With PBE0@PBE, we obtain for the (100) surface of GaAlN2 (P-4m2) (14.1 Å film) a theoretical smallest direct gap of 4.283 eV.